According to PBEsol, monoclinic TaV$_4$ intermetallic (space group C2/m, #12) has a DOS within ~0.2 eV of E$_F$ of 1.631 states/eV per atom.